Compound & Symmetry & Functional & Average volume per atom [Å^3/atom] \\
\hline
trigonal GaIn₂N₃ & P3̄m1 & DFT (LDA) & 11.4 \\